{"formula": "NiLiP", "sg": "P4/nmm, tetragonal", "xc": "revTPSS", "remark": "doubtful: the cell isn't fully relaxed", "atomic volume [Å3/atom]": 12.8}
{"formula": "HgMnCl2", "sg": "C2/m, monoclinic", "case": "+2.4% (010) biaxial strain", "xc": "r2SCAN meta-GGA", "magnetization M [Bohr magnetons per atom]": 0.00}
{"formula": "Bi4Sn2CdBe", "sg": "I-4, tetragonal", "xc": "PET-OMAD-S (machine-learned potential)", "min. optical phonon freq. at Γ (imag. as negative) [1/cm]": 28.99}
{"formula": "WNi2Pd2", "sg": "Cm", "xc": "HSE06 hybrid DFT", "atomic volume [Å3/atom]": 13.1}
{"formula": "Ag6As2O6SeS", "sg": "R3, rhombohedral", "xc": "AM05", "atomic volume [Å3/atom]": 17.9}
{"formula": "CrZnF6", "sg": "R-3, rhombohedral", "xc": "DFT (PBEsol)", "magnetization M [Bohr magnetons per atom]": 0.25}
{"formula": "Mg3HgTe4", "sg": "P-43m", "xc": "DFT (PBEsol)", "remark": "doubtful: two programs disagree under PBEsol", "orientation-averaged phonon thermal conductivity at 300 K [W m⁻¹ K⁻¹]": 2.251}
{"formula": "Cu3PS4", "sg": "Pmn21", "case": "-1% biaxial strain in the (010) plane", "xc": "DFT (PBEsol)", "theoretical band gap [eV]": 1.07}
{"formula": "Hf3Sr2O8", "sg": "C2/m, monoclinic", "xc": "DFT-LDA", "remark": "doubtful: it includes the strain energy of another functional's geometry", "formation energy [eV atom⁻¹]": -3.76}
{"formula": "LiZrIrSn", "sg": "F-43m", "xc": "PET-MAD-S 1.6 (machine-learned potential)", "min. optical phonon freq. at Γ (imag. as negative) [1/cm]": 135.4}
{"formula": "WTlLu5O12", "sg": "P1, triclinic", "xc": "DFT (PBEsol)", "shear modulus (VRH average) [GPa]": 66.34, "modulus of elasticity (Hill average) [GPa]": 173.6, "Poisson's ratio (Voigt–Reuss–Hill average)": 0.308, "longitudinal sound speed in the polycrystalline material [km/s]": 4.913, "transverse sound velocity v_t of the polycrystalline aggregate [km/s]": 2.586}
{"formula": "alpha-N", "sg": "Pa-3", "xc": "rVV10", "remark": "doubtful: the result may have an error that comes from the set-up or the analysis", "min. optical phonon freq. at Γ (imag. as negative) [1/cm]": -34.13}